{"compound": "Re3Co (10-10) surface", "space_group": "P6_3/mmc, No. 194", "system": "9.2 Å film", "method": "DFT (LDA)", "near-Fermi-level density of states (DOS, window half-width ≈ 0.2 eV) [states/eV per atom]": 0.893}
{"compound": "Hf2Ti2NbN5", "space_group": "Imm2", "system": "(010) surface, 4.4 Å film", "method": "DFT-PBEsol", "near-Fermi-level density of states (DOS, window half-width ≈ 0.2 eV) [states/eV per atom]": 0.543}
{"compound": "RuCo3Al4", "space_group": "P4/mmm", "system": "(110) surface, 10.1 Å film", "method": "DFT-PBE", "near-Fermi-level density of states (DOS, window half-width ≈ 0.2 eV) [states/eV per atom]": 0.720}
{"compound": "rock-salt TaC", "space_group": "Fm-3m", "method": "DFT-r2SCAN", "near-Fermi-level density of states (DOS, window half-width ≈ 0.2 eV) [states/eV per atom]": 0.298, "average band velocity magnitude at EF [10⁵ m/s]": 10.12}
{"compound": "GaSb (100) surface", "space_group": "I-4m2, No. 119", "system": "8.2 Å film", "method": "DFT (LDA)", "near-Fermi-level density of states (DOS, window half-width ≈ 0.2 eV) [states/eV per atom]": 0.396}
{"compound": "bcc Fe", "space_group": "Im-3m", "system": "(111) surface, 10.5 Å film", "method": "AM05", "near-Fermi-level density of states (DOS, window half-width ≈ 0.2 eV) [states/eV per atom]": 1.185, "degree of spin polarisation around EF [%]": 18.77, "max. atomic spin moment ms [μ_B]": 2.888}
{"compound": "PdSi", "space_group": "P4/nmm", "method": "DFT-PBEsol", "near-Fermi-level density of states (DOS, window half-width ≈ 0.2 eV) [states/eV per atom]": 0.252, "average band velocity magnitude at EF [10⁵ m/s]": 7.051}
{"compound": "O1-CoO2", "system": "ultrathin sheet, 3 layers", "method": "r2SCAN+rVV10", "near-Fermi-level density of states (DOS, window half-width ≈ 0.2 eV) [states/eV per atom]": 0.655, "degree of spin polarisation around EF [%]": -97.47, "max. atomic spin moment ms [μ_B]": 0.718}
{"compound": "Ca2N (11-20) surface", "space_group": "R-3m, No. 166", "system": "3.6 Å film", "method": "DFT-PBEsol", "near-Fermi-level density of states (DOS, window half-width ≈ 0.2 eV) [states/eV per atom]": 0.397}
{"compound": "Nb2CN (11-20) surface", "space_group": "P3m1, No. 156", "system": "6.5 Å film", "method": "DFT-PBE", "near-Fermi-level density of states (DOS, window half-width ≈ 0.2 eV) [states/eV per atom]": 0.527}
{"compound": "SrCu2O3 (100) surface", "space_group": "Pmmn, No. 59", "system": "8.0 Å film", "method": "DFT-PBEsol", "near-Fermi-level density of states (DOS, window half-width ≈ 0.2 eV) [states/eV per atom]": 0.737}
{"compound": "Ta2NbCN2 (010) surface", "space_group": "Amm2, No. 38", "system": "13.8 Å film", "method": "DFT-PBE", "near-Fermi-level density of states (DOS, window half-width ≈ 0.2 eV) [states/eV per atom]": 0.392}
{"compound": "PdNiGaAs", "space_group": "Pmn2_1, No. 31", "method": "DFT-r2SCAN", "near-Fermi-level density of states (DOS, window half-width ≈ 0.2 eV) [states/eV per atom]": 0.298}
{"compound": "Pd2InSb (100) surface", "space_group": "Pmn2_1, No. 31", "system": "7.9 Å film", "method": "DFT-PBEsol", "near-Fermi-level density of states (DOS, window half-width ≈ 0.2 eV) [states/eV per atom]": 0.389}
{"compound": "HfZr2N3", "space_group": "I4/mmm, No. 139", "method": "DFT-r2SCAN", "near-Fermi-level density of states (DOS, window half-width ≈ 0.2 eV) [states/eV per atom]": 0.297}
{"compound": "Zr3CN (0001) surface", "space_group": "R-3, No. 148", "system": "10.5 Å film", "method": "DFT-PBE", "near-Fermi-level density of states (DOS, window half-width ≈ 0.2 eV) [states/eV per atom]": 0.720}
{"compound": "Ti2GeSi3", "space_group": "P2/c", "system": "(001) surface, 6.4 Å film", "method": "rev-vdW-DF2", "near-Fermi-level density of states (DOS, window half-width ≈ 0.2 eV) [states/eV per atom]": 0.803}
{"compound": "Ta2Nb2BC (10-10) surface", "space_group": "P-3m1, No. 164", "system": "5.4 Å film", "method": "rev-vdW-DF2", "near-Fermi-level density of states (DOS, window half-width ≈ 0.2 eV) [states/eV per atom]": 0.736}
{"compound": "Pt2Mo-type VNi2 (100) surface", "system": "5.0 Å film", "method": "rev-vdW-DF2", "near-Fermi-level density of states (DOS, window half-width ≈ 0.2 eV) [states/eV per atom]": 1.498}
{"compound": "TaNbCN (100) surface", "space_group": "Pmm2, No. 25", "system": "7.8 Å film", "method": "DFT (LDA)", "near-Fermi-level density of states (DOS, window half-width ≈ 0.2 eV) [states/eV per atom]": 0.490}
{"compound": "ordered W0.5Mo0.5 (100) surface", "space_group": "Cmmm, No. 65", "system": "7.8 Å film", "method": "DFT-PBE", "remark": "doubtful: the k-mesh, or the interpolation on it, may be too coarse", "near-Fermi-level density of states (DOS, window half-width ≈ 0.2 eV) [states/eV per atom]": 1.278}
{"compound": "MnRuP2", "space_group": "Pmn21", "system": "(100) surface, 8.9 Å film", "method": "DFT-PBEsol", "remark": "doubtful", "near-Fermi-level density of states (DOS, window half-width ≈ 0.2 eV) [states/eV per atom]": 0.943}
{"compound": "CrB-type VB (001) surface", "space_group": "Cmcm, No. 63", "system": "10.4 Å film", "method": "DFT-PBEsol", "near-Fermi-level density of states (DOS, window half-width ≈ 0.2 eV) [states/eV per atom]": 0.478}
{"compound": "rock-salt HfN (001) surface", "space_group": "Fm-3m, No. 225", "system": "4.5 Å film", "method": "DFT-PBE", "near-Fermi-level density of states (DOS, window half-width ≈ 0.2 eV) [states/eV per atom]": 0.486}